Computed values

4H-silicon carbide (No. 186), F(C)-B(Si) complex, 4H host, defect with charge 0 and Cs point-group symmetry by RPBE at r²SCAN's lattice -> interatomic distance d_B–C from the defect B, averaged over 3 adjacent C atoms 1.644 Å, d(F–Si) at the defect 1.664 Å